DFT results

trigonal Cd₃ZnSe₄(112̄0) surface (space group P3m1) (8.4 Å film) was studied in LDA, where its CBM depth below vacuum equals 4.32 eV.
The As_C defect in trigonal Si₂CGe (space group P3m1) (1 in 9) was studied in PBEsol, where its DOS within ~0.4 eV of E_F equals 0.227 states/eV per atom.
Within HSE06, tetragonal SnPbTe₂ (space group P4/mmm) is found to have a computed bandgap of 0.46 eV.
orthorhombic MgZr₂O₅ (space group Cmcm) was studied in rigid-ion Morse (force field), where its cell volume per atom equals 13.8 Å3/atom.
Within PBE, LiGaSeS (space group Cm) is found to have a cell volume per atom of 22.3 Å3/atom.
rhombohedral AlIn₃S₆ (space group R3) was studied in PBEsol, where its hole effective mass (harmonic mean over directions) equals 0.670 m₀, its VRH shear modulus G equals 30.47 GPa, its E_VRH equals 81.60 GPa, its ω_max(Γ) of the simulation cell equals 352.9 cm⁻¹, its mixing energy relative to Al₂S₃ and In₂S₃ in the R3̄c structure equals 11.78 meV atom⁻¹ and its ν_VRH equals 0.339.
GeCrTe3 (space group R-3) was studied in r²SCAN+D3(BJ), where its conduction-band effective mass equals 0.36 m₀.
The Sn_Ga defect in calcite-type gallium orthoborate (1 in 8) was studied in PBEsol, where its net spin magnetisation per cell equals 0.926 μ_B and its maximum site-projected spin moment equals 0.177 μ_B.
Within PBEsol, the (001) surface plane of cubic HfTe₂ (hafnium(IV) telluride) (space group Fd3̄m) (14.1 Å film) is found to have a work function of 5.03 eV.
Within r2SCAN, orthorhombic AgTaS₃(110) surface (space group Cmcm) (9.7 Å film) is found to have a surface energy γ of 0.85 J m-2.
Within HSE06, the v_Ni⁰ defect in half-Heusler ScNiSb (space group F4̄3m) (24-atom cell) is found to have a computed HOMO-LUMO energy gap ΔE_HL of 0.077 eV.
Within PBE+D3(BJ), AlGaN2 (space group P-4m2) (remark: doubtful: it includes the strain energy of another functional's geometry) is found to have a formation enthalpy of -1.05 eV/atom.
rhombohedral Ti₂Pt₂GeSi (space group R3m) was studied in PBEsol, where its incompressibility equals 174 GPa.
Within rSCAN, c-elemental silicon(110) surface (3.8 Å film, hydrogen-capped) is found to have an E_vac − E_VBM of 5.31 eV.
The Si_Cd⁰ defect in monoclinic CdSnSi₂O₆ (space group C2/c) (40-atom cell) was studied in mBJ, where its computed max. energy gap near E_F equals 3.476 eV and its computed HOMO-LUMO energy gap ΔE_HL equals 3.476 eV.
Within PET-OMAD-S (machine-learned potential), orthorhombic GeSc₂SeTe₃ (space group Imm2) is found to have a cell volume per atom of 26.6 Å3/atom.
orthorhombic SiSeS (space group I2₁2₁2₁) was studied in HSE06 (remark: doubtful: it includes the strain energy of another functional's geometry), where its mixing energy relative to SiS₂ and SiSe₂ in the I4̄2d structure equals 7.250 meV atom⁻¹.
layered hexagonal aluminium nitride(0001) surface (space group P6₃/mmc) (8.4 Å film) was studied in PBE, where its surface energy γ equals 0.78 J m-2.
Within r2SCAN, orthorhombic Ta₂MoCN₂ (space group Amm2) is found to have a DOS within ~0.2 eV of E_F of 0.166 states/eV per atom.
Within MACE-MPA-0 (machine-learned potential), the v_Si⁰ defect in tetragonal YNi₂Si₂ (space group I4/mmm) (25-atom cell, from the pure elements) is found to have a defect formation enthalpy ΔH_f of 2.96 eV.
Within CHGNet 0.3.0 (machine-learned potential), tetragonal TiVO₄(100) surface (space group I4̄m2) (3.8 Å film) is found to have a surface energy γ of 0.36 J m-2.
Within r2SCAN, monoclinic CaCd₂C₃N₆(010) surface (space group C2/m) (5.3 Å film) is found to have a mean nearest-neighbour distance of 1.481 Å, a separation of the film's two opposite outermost atomic planes of 3.606 Å and a shortest interatomic contact of 1.222 Å.
Within PET-OMAD-S (machine-learned potential), trigonal Ti₄Al₂CN(112̄0) surface (space group P3̄m1) (6.1 Å film) is found to have a surface energy γ of 2.45 J m-2.
Within PBE+D3(BJ), a two-dimensional (2D) nanosheet of δ-gallium monoselenide (1 layer) is found to have a CBM depth below vacuum of 3.80 eV. As measured, GaSe (phase not stated) has an electron affinity of 3.35 eV.